Compound	Symmetry	Method	Bulk elastic modulus [GPa]
PbZnSeTe	No. 9	DFT-LDA	36
Hf4CoAg	No. 123	GGA-PBEsol	134
MgLa2Y	No. 123	GGA-PBEsol	35
Ga3AlSeTe5	No. 8	PET-OMat-S (machine-learned potential)	20